Simulation summary

Within PBEsol, PtAgF6 (R-3) (at 8 GPa) is found to have a DOS near E_F (about ±0.2 eV) of 0.877 states/eV per atom.

Mg6MnAs2 (No. 189) (+1.5% uniaxial strain along [0001], other dimensions held) was studied in HSE06, where its DOS near E_F (about ±0.2 eV) equals 0.196 states/eV per atom, its degree of spin polarisation around E_F equals -75.53 % and its maximum atom-resolved spin moment equals 4.253 Bohr magnetons.

Within vdW-DF2, W2HfS5Te (No. 156) is found to have a DOS near E_F (about ±0.2 eV) of 0.184 states/eV per atom.

Rh4Co5Ni (No. 187) (+2% uniaxial strain along [11-20]) was studied in BEEF-vdW, where its DOS near E_F (about ±0.2 eV) equals 1.275 states/eV per atom, its degree of spin polarisation around E_F equals -13.78 % and its maximum atom-resolved spin moment equals 1.787 Bohr magnetons.

AgCuIn4 (No. 12) was studied in optB86b-vdW, where its DOS near E_F (about ±0.2 eV) equals 0.369 states/eV per atom.

Within PBEsol, RuNiF6 (No. 148) is found to have a DOS near E_F (about ±0.2 eV) of 0.562 states/eV per atom, a degree of spin polarisation around E_F of -99.91 % and a maximum atom-resolved spin moment of 1.675 Bohr magnetons.

Ti2CuAl (No. 47) (-1.5% biaxial strain in the (001) plane) was studied in r2SCAN, where its DOS near E_F (about ±0.2 eV) equals 0.847 states/eV per atom, its E(ε) − E(0) equals 5.434 meV per atom and its average in-plane stress (σ_xx + σ_yy)/2 (tensile > 0) equals -3.377 GPa.

Within optB88-vdW, cubic TaN is found to have a DOS near E_F (about ±0.2 eV) of 0.415 states/eV per atom, an average Fermi velocity of 9.680 10⁵ m/s, a Voigt–Reuss–Hill shear modulus of 114.3 GPa, a Young's modulus (Voigt–Reuss–Hill average) of 307.6 GPa, an elastic stiffness c11 of 713.5 GPa and an elastic stiffness c12 of 138.8 GPa. Experiment gives TaN (hexagonal) a Young's modulus of 590 GPa.

Ti2In3 (P4/m) was studied in HISS, where its DOS near E_F (about ±0.2 eV) equals 0.367 states/eV per atom.

Within vdW-DF, Nb3Al2Mo4 (No. 164) (-3% uniaxial strain along [1-100]) is found to have a DOS near E_F (about ±0.2 eV) of 0.638 states/eV per atom.

Within BLYP, KFeP (No. 129) (at 1.5 GPa) is found to have a DOS near E_F (about ±0.2 eV) of 0.551 states/eV per atom.

WTa2S4Se2 (No. 187) was studied in vdW-DF2, where its DOS near E_F (about ±0.2 eV) equals 0.622 states/eV per atom.

3R-Ta2CS2 (R-3m) (+3% biaxial strain in the (0001) plane, other dimensions held) was studied in rVV10, where its DOS near E_F (about ±0.2 eV) equals 0.302 states/eV per atom, its E(ε) − E(0) equals 28.74 meV per atom and its average in-plane stress (σ_xx + σ_yy)/2 (tensile > 0) equals 8.884 GPa.

Within PBEsol, UPd2Ge2 (I4/mmm) (remark: not the ground state; doubtful) is found to have a DOS near E_F (about ±0.2 eV) of 1.775 states/eV per atom and a maximum atom-resolved spin moment of 2.011 Bohr magnetons. In experiments on UPd2Ge2 (I4/mmm), the ordered moment is 2 μB (ThCr2Si2 type, for U).

Ti2Ni3 (Cmcm) (+3% uniaxial strain along [100]) was studied in SG4, where its DOS near E_F (about ±0.2 eV) equals 0.805 states/eV per atom, its E(ε) − E(0) equals 6.744 meV per atom and its σ (uniaxial, tension positive) equals 5.821 GPa.

Pt2Zr2O (No. 123) was studied in BEEF-vdW, where its DOS near E_F (about ±0.2 eV) equals 0.745 states/eV per atom, its Voigt–Reuss–Hill shear modulus equals 48.36 GPa, its Young's modulus (Voigt–Reuss–Hill average) equals 132.3 GPa, its elastic stiffness c11 equals 271.7 GPa, its elastic stiffness c12 equals 133.6 GPa and its elastic stiffness c13 equals 108.5 GPa.

Within r2SCAN, ordered Hf0.75Zr0.25Fe (No. 123) (+3.38% shear strain between [110] and [001]) is found to have a DOS near E_F (about ±0.2 eV) of 0.260 states/eV per atom, an E(ε) − E(0) of 4.317 meV per atom and a shear stress component of 2.663 GPa.

Within LAK, HgIn7 (No. 225) is found to have a DOS near E_F (about ±0.2 eV) of 0.346 states/eV per atom.

NiGaSe2 (No. 115) (at 6 GPa) was studied in LAK, where its DOS near E_F (about ±0.2 eV) equals 0.630 states/eV per atom and its average Fermi velocity equals 3.018 10⁵ m/s.

Pd3InSn2 (No. 187) (at 1 GPa) was studied in SOGGA11, where its DOS near E_F (about ±0.2 eV) equals 0.476 states/eV per atom.

PtC (No. 166) (on the lattice of PtB) was studied in rev-vdW-DF2, where its DOS near E_F (about ±0.2 eV) equals 0.446 states/eV per atom and its average Fermi velocity equals 4.894 10⁵ m/s.

Co2PtNiSi2 (No. 115) was studied in OFR2, where its DOS near E_F (about ±0.2 eV) equals 0.568 states/eV per atom.

Within optB86b-vdW, Mg3Pd4Hg2 (P-3m1) is found to have a DOS near E_F (about ±0.2 eV) of 0.354 states/eV per atom.

Within PBEsol, Mg2Ga6N (No. 225) (remark: doubtful) is found to have a DOS near E_F (about ±0.2 eV) of 0.337 states/eV per atom.